First-principles data

gallium mononitride, substitutional Cr on the Ga site (Cr_Ga), charge 0, spin 3/2, about C1 symmetry, nucleus: Ga with 4 N at 1.94 to 1.96 Å, 3.16 Å from the atom with the most spin | HSE | ⁶⁹Ga quadrupole coupling constant 4.79 MHz | electric field gradient asymmetry parameter 0.13 | site spin magnetisation (Voronoi-cell integration) 0.004 electrons | l = 0 projected spin population in the atom's PAW sphere 0.003 electrons | PAW-sphere p spin population of the atom 0.003 electrons
indium gallium zinc oxide [P2/m], interstitial N atom (N_i), Ga and Zn ordered in rows, charge +1, spin 1, about Cs symmetry, nucleus: Ga with 5 O at 1.87 to 2.11 Å, 2.59 Å from the atom with the most spin | r2SCAN on HSE06 geometries (remark: this charge is never the stable one) | ⁶⁹Ga quadrupole coupling constant 12.5 MHz | site spin magnetisation (Voronoi-cell integration) 0.008 electrons